r2SCAN+rVV10 gives K2NiF4-type Cs2CdCl4 an effective mass of electrons of 0.52 m_0.

r2SCAN+rVV10 predicts that monoclinic C6H16F4N2Si in P2_1 has an effective mass of electrons of 1.40 m_0.